DFT results

HISS run on an O vacancy holding one H in amorphous In-Sn oxide (In:Sn = 1:1), Fermi level at the conduction band minimum, against ½O2 and ½H2 (remark: a learned potential made the glass; not checked against measurements; some of its traps are shallow in r2SCAN, and may ionise in a larger cell; at some sites another trap is over 1 eV lower) finished: standard deviation of the formation energy over sites, charge state -1 = 0.88 eV
r²SCAN run on interstitial O in amorphous Ga-Zn oxide (Ga:Zn = 1:1), Fermi level at the conduction band minimum, against ½O2 (remark: a learned potential made the glass; not checked against measurements, and a related check on crystals missed) finished: standard deviation of the formation energy over sites, charge state 0 = 0.17 eV, standard deviation of the formation energy over sites, charge state -2 = 0.42 eV